Calculated properties

According to DFT (PBEsol), Cs2MgH4 (I4/mmm) (+1.6% uniaxial strain along [100], other dimensions held) has an energy relative to the unstrained cell of 0.570 meV/atom and a uniaxial stress, positive in tension of 0.600 GPa.

According to r2SCAN+D3(BJ), ZrS2Br2 (C2/m) (-1% (001) biaxial strain) has an energy relative to the unstrained cell of 1.447 meV/atom and a mean in-plane stress, positive in tension of -0.891 GPa.